Calculated properties

At the level of a mean-field microkinetic model on rev-vdW-DF2 (worse than guessing on published processes), thermal ALD of ZrAl3 on Al-terminated D023-ZrAl3(110) from Zr(N(CH3)2)3Cp, then AlI3, then H2 (doses: 10 Pa for 2 s then 100 Pa for 10 s then 100 Pa for 10 s, with 5 s purges) (remark: this model missed its lab check; the model has no sink for the precursor's carbon, so any that stays limits growth; saturation is unsure, as dense layers rebuild the surface; etching, with solid C favoured; that may be false, as this functional puts deposition too far uphill; the amount may depend on the film's assumed reach) shows a net Al gain per ALD cycle at a substrate temperature of 400 °C of -11 atoms/nm² and a net Zr gain per ALD cycle at a substrate temperature of 400 °C of -3.8 atoms/nm². According to HSE, an interstitial Ru atom (Ru_{i}) in silicon carbodiimide nitride [No. 41] (remark: a lower state may be missing; a charge may not be stable; the carriers may be the host's own; this method missed its lab check) has a highest stable defect charge state of 3 e. At the r²SCAN level, an O atom (bonded to 1 In, 1 Ga and 2 Zn; 3.77 Å from the defect) at interstitial H (charge -1; as a hydroxyl; nearest metals In at 2.6 Å, In at 2.6 Å, Zn at 2.8 Å, In at 2.9 Å and Zn at 3.1 Å) in amorphous In-Ga-Zn oxide (In:Ga:Zn = 2:1:2) (remark: not checked against measurements; a learned potential made the glass; it may ionize in a larger cell; metals trap two of the electrons, and in HSE06 such forms are almost never as stable as charge +1; without the cell's charged background, about 0.2 eV higher per unit of positive charge; with the core hole its sign may differ) shows an initial-state contribution to the O 1s binding energy shift from the average over O atoms in the defect-free film of 0.41 eV and an initial-state O 1s core-level binding energy shift relative to the same atom in the defect-free structure of -0.07 eV. At the HSE06-D3(BJ)//r2SCAN+rVV10 with a CCSD(T) cluster correction level, the reaction SnH3* + H* → SnH2* + H2(g) (elimination from an adsorbed fragment; the group's H leaves with the other site's H) at two bonded surface atoms (Si-SnH3 and Si-H) on otherwise hydrogen-terminated Si(110) surface (periodic cell with a 1.25 nm² cross section) (remark: not checked against measurements) shows an activation energy of 2.21 eV. At the LAK with a full core hole on r2SCAN geometries level, an O atom (neighbours Ga at 1.86 Å (which has 4 O), Zn at 1.95 Å (4 O), Zn at 1.97 Å (4 O), In at 2.32 Å (6 O)) in a-InGaZnO (In:Ga:Zn = 1:3:2) (pristine, quenched model 7, 1 eV broadening, energies calibrated against the measured ZnO peak) (remark: such values missed their lab check; a learned potential made the glass) shows a X-ray absorption onset E_onset at the O K edge (0.25 Mb criterion) of 532.84 eV, an O K-edge XAS intensity-weighted average energy (IWAE, 528–548 eV) of 538.62 eV, an O K-edge XANES peak energy (peak 1 of 3) of 535.1 eV, an absorption peak position E_peak at the O K edge (peak 2 of 3) of 538.1 eV and an O K-edge XANES peak position (peak 3 of 3) of 544.1 eV. At the transition-state theory on ωB97M-V//r2SCAN+rVV10 level, the etch step (*Ge)SiF3 + HF(g) + H2O(g) → *GeH + H2O(g) + SiF4(g) (HF breaking the last Si-Ge back bond, with H2O as the proton's relay; once the site has reacted with 2 HF) on Si0.5Ge0.5(100)-(2×1), with one H on each dimer atom (bonded neighbors of one Si in the initial state: F (1.58 Å), F (1.59 Å), F (1.59 Å), Ge (2.37 Å), lateral cell area 1.22 nm²) (remark: r2SCAN+rVV10 missed its lab check on barriers; a lower path may exist; one random arrangement of the alloy) shows a log10(k/s⁻¹) from the adsorbed state at 25 °C of -10.7, a log10(k/s⁻¹) from the adsorbed state at 250 °C of -1.6 and a log10(k/s⁻¹) from the adsorbed state at 600 °C of 3.2. At the r2SCAN with half a core hole level, an O atom (neighbours Ga at 1.93 Å (which has 4 O), In at 2.14 Å (4 O), Ga at 2.22 Å (5 O), In at 2.24 Å (5 O)) in a-InGaO (In:Ga = 3:1) (pristine, quenched model 7, 1 eV broadening, energies calibrated against the measured ZnO peak) (remark: such values missed their lab check; a learned potential made the glass) shows a X-ray absorption onset E_onset at the O K edge (0.25 Mb criterion) of 532.08 eV, an O K-edge XAS intensity-weighted average energy (IWAE, 528–548 eV) of 538.52 eV, an O K-edge XANES peak energy (peak 1 of 3) of 534.4 eV, an absorption peak position E_peak at the O K edge (peak 2 of 3) of 537.0 eV and an O K-edge XANES peak position (peak 3 of 3) of 539.9 eV. According to r²SCAN, one excess Cl atom in zirconium disilicide [No. 63] (occupying a Si site after displacing its Si atom) (remark: not checked against measurements; a lower pair with a displaced host atom isn't counted; a host atom left its site as it relaxed) has a ΔEf relative to the most stable Cl site (Zr-rich limit set by E_f = 0 for a native defect) of 3.50 eV, a ΔEf relative to the most stable Cl site (Si-rich limit set by E_f = 0 for a native defect) of 1.94 eV and a relative formation energy of Cl (most stable site = 0) at chemical potentials midway between the two limits of 2.72 eV. According to DD-PBE0 on HSE06 geometries, a Be–Si defect pair (Be_{Ga}–Si_{Ga}) in beta-gallium oxide [No. 12] (charge +1, spin 1/2, on the Ga site with 4 O at a mean 1.84 Å and the Ga site with 4 O at a mean 1.84 Å, about Cs symmetry, nucleus: Ga with 4 O at 1.83 to 1.89 Å, 4.37 Å from the atom with the most spin) (remark: the isotropic part lacks core polarization) has a ⁶⁹Ga isotropic hyperfine coupling of -2.75 MHz and an axial hyperfine coupling constant b of ⁶⁹Ga (with A∥ = a + 2b) of 0.20 MHz. At the optB88-vdW//rev-vdW-DF2 level, the surface reaction Si2H6* → SiH3SiH2* + H* over NiSi(111) (Ni/Si termination) at an iPr-amd coverage of 1.3 per nm² (1.54 nm² cell, iPr-amd: N,N'-diisopropylacetamidinate) (remark: not checked against measurements; an adsorbed state may be short-lived) shows a reaction energy at infinite separation of the adsorbed species of -1.26 eV. At the r²SCAN level, the 12 non-hydroxyl O atoms (those within 4 Å of the defect) at interstitial H (charge +1; as a hydroxyl; nearest metals Zn at 2.4 Å, Ga at 2.4 Å, Ga at 2.5 Å, Zn at 2.6 Å and Ga at 2.7 Å) in amorphous Ga-Zn oxide (Ga:Zn = 2:1) (remark: not checked against measurements; a learned potential made the glass; without the cell's charged background, about 0.2 eV higher per unit of positive charge) shows a mean O 1s binding energy shift in the initial-state approximation, relative to the same atoms without the defect of 0.13 eV. According to HSE, a Mg–vacancy defect pair (Mg_{Si}–V_{Si}) in 4H-silicon carbide (kk configuration on Si sites, total magnetic moment 1 μ_B for q = +1 and 0 μ_B for q = 0) (remark: the spin is unsure; may be a broken-symmetry spin state; the same atoms are lower as another defect; such values missed their lab check) has a reorganisation energy λ for q = +1, starting at the q = 0 equilibrium geometry of 0.32 eV, a SHR in charge state +1, from the geometry of charge state 0 of 5.4, an effective phonon energy ħΩ in charge state +1, along the +1/0 configuration coordinate of 50 meV, a reorganisation energy λ for q = 0, starting at the q = +1 equilibrium geometry of 0.41 eV, a SHR in charge state 0, from the geometry of charge state +1 of 6.3 and an effective phonon energy ħΩ in charge state 0, along the +1/0 configuration coordinate of 57 meV.